DFT results

triclinic zinc vanadium oxide (Zn<sub>3</sub>V<sub>5</sub>O<sub>15</sub>) [P-1] was studied in r2SCAN+U, where its bulk modulus B<sub>0</sub> equals 98 GPa.
Within DFT (r2SCAN), hexagonal tantalum niobium boride (TaNb<sub>2</sub>B<sub>6</sub>) [P6/mmm] is found to have a bulk modulus B<sub>0</sub> of 303 GPa.
Within DFT (r2SCAN), rhombohedral B8 Hf3 K1 O2 Sc2 [R-3m] is found to have a bulk modulus B<sub>0</sub> of 189 GPa.
Within DFT (r2SCAN), triclinic Al2 Mg1 O24 Si10 [P1] is found to have a bulk modulus B<sub>0</sub> of 33 GPa.